DFT results

[r²SCAN+rVV10 with HSE06 band edges] monoclinic CaGa₄O₇ (100)/tetragonal GeO₂ (100) heterojunction: valence offset (film less substrate) = 0.80 eV, conduction offset (film less substrate) = 1.53 eV